Calculated properties

initially clean Al(111) with 7.3 Cl atoms added per nm², recoil ejection of Cl from the surface, one trajectory with 6.661 eV imparted along the outward normal to the topmost atom, Cl, held to the surface by 1 Cl-Al bond, 0.83 nm² surface cell at 0 K by r2SCAN molecular dynamics -> net upward shift of the chlorine atom 9.02 fs into the trajectory 0.52 Å, net upward shift of the chlorine atom 19.54 fs into the trajectory 1.06 Å, net upward shift of the chlorine atom 32.09 fs into the trajectory 1.59 Å, net upward shift of the chlorine atom 44.57 fs into the trajectory 2.03 Å, net upward shift of the chlorine atom 62.09 fs into the trajectory 2.56 Å, net upward shift of the chlorine atom 78.56 fs into the trajectory 3.01 Å